r2SCAN+rVV10 gives amorphous Hf55Lu34Al11 oxide (remark: a learned potential made the glass; this method failed its lab check; its conductivities tend to be low) a Allen-Feldman thermal conductivity (100 K) of 0.378 W/(m K), a Allen-Feldman thermal conductivity (150 K) of 0.514 W/(m K), a Allen-Feldman thermal conductivity (200 K) of 0.618 W/(m K), a Allen-Feldman thermal conductivity (250 K) of 0.695 W/(m K), a Allen-Feldman thermal conductivity (400 K) of 0.819 W/(m K) and a Allen-Feldman thermal conductivity (500 K) of 0.857 W/(m K).
r2SCAN gives amorphous 39.9Ta2O5·60.1ZrO2 (remark: a learned potential made the glass) a static dielectric constant of 22.537.
r2SCAN+rVV10 gives amorphous 87ZrO2·13Y2O3 (remark: a learned potential made the glass) a harmonic heat capacity (500 K) of 0.536 J/(g K) and a harmonic heat capacity (600 K) of 0.553 J/(g K).
r2SCAN with HSE06's shift gives a-Si47N53 (ρ = 2.884 g/cm³) (remark: a learned potential made the glass; this method failed a lab check: refractive index) a refractive index at 633 nm of 2.238.
r2SCAN+rVV10 predicts that amorphous Ge27Te38Se35 (remark: a learned potential made the glass; this method failed its lab check; its conductivities tend to be low) has a Allen-Feldman thermal conductivity at 300 K of 0.127 W/(m K) and a thermal diffusivity at 300 K of 0.104 mm²/s.
r2SCAN gives amorphous Ga66In23Si11 oxide (remark: a learned potential made the glass) a static dielectric constant of 11.119.
HSE06 predicts that As on Ga's site in amorphous Ga2O3 (remark: this method failed its lab check; a learned potential made the glass; often metastable) has a standard deviation over sites of the transition level above valence band (0/-1) of 0.44 eV.
r2SCAN+rVV10 gives amorphous 66.7In2O3·20ZrO2·13.3HfO2 (remark: a learned potential made the glass; this method failed its lab check; its conductivities tend to be low) a Allen-Feldman thermal conductivity (100 K) of 0.457 W/(m K), a Allen-Feldman thermal conductivity (150 K) of 0.608 W/(m K), a Allen-Feldman thermal conductivity (200 K) of 0.714 W/(m K), a Allen-Feldman thermal conductivity (250 K) of 0.786 W/(m K), a Allen-Feldman thermal conductivity (400 K) of 0.896 W/(m K) and a Allen-Feldman thermal conductivity (500 K) of 0.928 W/(m K).
r2SCAN gives Co75Ni5B20 metallic glass (remark: a learned potential made the glass) a harmonic heat capacity (500 K) of 0.478 J/(g K) and a harmonic heat capacity (600 K) of 0.486 J/(g K).
r2SCAN+rVV10 predicts that a-As20Sb34Se46 (remark: a learned potential made the glass) has a density of 5.194 g/cm³, a Young's modulus of 22.013 GPa, a mean coordination of 2.673, a mean bond length of 2.621 Å and a formation energy of -0.094 eV/atom.
r2SCAN gives Ti40Al35C25 metallic glass (remark: a learned potential made the glass) a harmonic heat capacity (500 K) of 0.725 J/(g K) and a harmonic heat capacity (600 K) of 0.743 J/(g K).
HSE06 gives Si replacing O in a-La20Al20O60 (remark: this method failed its lab check; a learned potential made the glass) a standard deviation over sites of the transition level above valence band (+2/-2) of 0.18 eV.
r2SCAN+rVV10 predicts that amorphous 78Ta2O5·22Y2O3 (remark: a learned potential made the glass) has a mean Born charge (O) of -2.47 e, a mean Born charge (Ta) of 6.03 e and a mean Born charge (Y) of 4.14 e.
r2SCAN+rVV10 gives amorphous 69.5ZrO2·23.5TiO2·7Bi2O3 (remark: a learned potential made the glass; this method failed its lab check; its conductivities tend to be low) a Allen-Feldman thermal conductivity (600 K) of 1.13 W/(m K).
r2SCAN+rVV10 gives amorphous 64ZrO2·36SiO2 (remark: a learned potential made the glass) a harmonic heat capacity (100 K) of 0.196 J/(g K), a harmonic heat capacity (150 K) of 0.308 J/(g K), a harmonic heat capacity (200 K) of 0.397 J/(g K), a harmonic heat capacity (250 K) of 0.466 J/(g K), a harmonic heat capacity (300 K) of 0.518 J/(g K) and a harmonic heat capacity (400 K) of 0.591 J/(g K).
r2SCAN+rVV10 predicts that a-Ag5As37S58 (remark: a learned potential made the glass; this method failed its lab check; its conductivities tend to be low) has a Allen-Feldman thermal conductivity (100 K) of 0.166 W/(m K), a Allen-Feldman thermal conductivity (150 K) of 0.184 W/(m K), a Allen-Feldman thermal conductivity (200 K) of 0.193 W/(m K), a Allen-Feldman thermal conductivity (250 K) of 0.198 W/(m K), a Allen-Feldman thermal conductivity (400 K) of 0.204 W/(m K) and a Allen-Feldman thermal conductivity (500 K) of 0.206 W/(m K).